HSE06 on r²SCAN geometries run on BeSe (F-43m), in tension along [110], other stresses relaxed (remark: on a coarse k-mesh that may miss the band edges) finished: band gap (at r2SCAN's highest stress) = 2.12 eV
HSE06 on r²SCAN geometries run on germanium (Fd3̄m, No. 227), ordered alloy with P on 1 of 16 Ge sites, neutral Ge15P cell of symmetry F-43m, in shear on (111) along [11-2], other stresses relaxed (remark: on a coarse k-mesh that may miss the band edges) finished: band gap (from the highest filled to the lowest empty level, so zero if the guest adds carriers, at r2SCAN's highest stress) = 0.00 eV
r2SCAN run on SnO2 (P42/mnm), rutile-type structure, in tension along [001], other stresses relaxed (remark: on a k-mesh that may miss the band edges; past the first instability in r2SCAN) finished: calculated band gap (at 22.5% tensile strain) = 0.93 eV, calculated band gap (at 25% tensile strain) = 0.87 eV, calculated band gap (at 27.5% tensile strain) = 0.82 eV, calculated band gap (at 30% tensile strain) = 0.77 eV, calculated band gap (at 32.5% tensile strain) = 0.73 eV, calculated band gap (at 35% tensile strain) = 0.69 eV
HSE06 on r²SCAN geometries run on Ga2O3 (R-3c), corundum-type structure, in tension along [2-1-10], other stresses relaxed (remark: past the first instability in r2SCAN; on a coarse k-mesh that may miss the band edges) finished: band gap (at r2SCAN's highest stress) = 3.44 eV